Computed values

crystal; symmetry; system; method; remark; result
K2CrF4; No. 69; -; GGA-PBEsol; not the ground state; mean atomic volume 16 Å3/atom
MgLa2Ni9; No. 160; -; GGA-PBE; -; formation energy from the elements -0.3 eV per atom
CdHgTe2; No. 31; -; GGA-PBE; -; "lattice parameter along the a axis 4.702 angstrom; length of lattice vector b 9.393 angstrom; cell length c 6.621 angstrom; density 6.453 g cm⁻³; average nearest-neighbor distance ⟨dNN⟩ 2.871 angstrom"
YLuSe2F2; R-3m; -0.8% biaxial strain in the (0001) plane; HSE06@PBE; -; calculated E_gap 2.7 eV
HfZr5N6; Cm; -2.4% biaxial strain in the (001) plane, other dimensions held; GGA-PBEsol; -; "DOS within ~0.4 eV of EF 0.239 states/eV per atom; energy difference ΔE with respect to the unstrained lattice 29.64 meV atom⁻¹; average of the two in-plane principal stresses (tension taken as positive) -17.65 GPa"
WMo3Te8; No. 25; +2% biaxial strain in the (010) plane, other dimensions held; HSE06@PBE; -; calculated lowest direct band-gap energy E_dir 1.229 eV
Sb4S3Se3; No. 26; +3.6% uniaxial strain along [001]; PBE+D3(BJ); -; CBM effective mass 0.36 m_0
NbTa2; No. 164; on the lattice of NbW2; GGA-PBE; -; DOS within ~0.2 eV of EF 1.198 states/eV per atom